Calculated properties

MnRhAu2 in P4/mmm | r²SCAN | 450 nm reflectance: 58 % | 550 nm reflectance: 62 % | 633 nm reflectance: 59 % | 650 nm reflectance: 59 %
Tl2WCl2F4 in C2/m | r2SCAN+U | AFM–PM transition temperature T_N: 1.2 K | mean-field estimate of the ordering temperature: 1.7 K | T_CW: -1.0 K | total magnon bandwidth W_mag: 0.51 meV | highest magnon speed: 0.34 km s⁻¹ | lowest magnon propagation speed: 0.10 km s⁻¹